Computed values

Ti3WN2 (space group Imm2)
functional: r²SCAN
electron-phonon resistivity at 300 K: 76.5 micro-ohm cm